{"formula": "amorphous Al45Si25Ge19La11 oxide", "xc": "r2SCAN+rVV10", "remark": "a learned potential made the glass", "Cahill-Pohl lower limit to the thermal conductivity at room temperature [W m⁻¹ K⁻¹]": 1.1, "κ_min (Cahill-Pohl, high-T limit) [W m⁻¹ K⁻¹]": 1.2, "longitudinal sound velocity [km/s]": 5.63, "shear-wave velocity VS [km/s]": 3.21}